Calculated properties

## (111) surface of germanium with every outermost atom terminated by a single hydrogen atom, etch step (*Ge)SiI3 + HF(g) → *GeH + SiI3F(g) (HF breaking the last Si-Ge back bond), 1.25 nm² cell
r2SCAN+rVV10 results
length of the new Ge-H bond in the product: 1.54 Å